Simulation summary

With r²SCAN, we obtain for Si6CGe5 (No. 6) a density of states within about 0.4 eV of the Fermi level of 0.061 states/eV per atom.